Calculations on an H atom (neighbours Zn at 1.66 Å (which has 3 O), Zn at 1.72 Å (3 O); nearest O at 2.91 and 2.95 Å) at an O vacancy holding two H (charge +2; as one H on metal and a hydroxyl; the missing O was bonded to 1 Ga and 3 Zn; nearest metals Zn at 1.8 Å, Zn at 1.9 Å, Zn at 2.7 Å, Ga at 3.1 Å and In at 3.4 Å) in amorphous InGaZnO4 with LAK on r²SCAN geometries (remark: such values missed their lab check, which had only other elements; a learned potential made the glass; the sign means little, as η is near 1) yield a quadrupole coupling C_Q of ²H of -0.042 MHz and a field-gradient asymmetry η of 0.95.